m-HfO2, C-Nb pair (C_O–Nb_Hf), charge +2, spin 1/2, on the O site with 3 Hf at a mean 2.08 Å, about C1 symmetry, nucleus: Nb with 6 O at 1.99 to 2.19 Å and 1 C at 2.02 Å, part of the defect, 2.02 Å from the atom with the most spin
functional: DD-PBE0 on HSE06 geometries
remark: not checked against measurements
quadrupole coupling eQVzz/h of ⁹³Nb: 121 MHz

monoclinic ZrO2 [P21/c], Cl on O's site next to Nb on Zr's site, charge 0, spin 1, on the O site with 3 Zr at a mean 2.09 Å, about C1 symmetry, nucleus: Nb with 6 O at 2.11 to 2.24 Å and 1 Cl at 2.36 Å, part of the defect and with the most spin
functional: hybrid DFT (HSE06)
remark: not checked against measurements
quadrupole coupling eQVzz/h of ⁹³Nb: 44.4 MHz
field-gradient asymmetry η: 0.49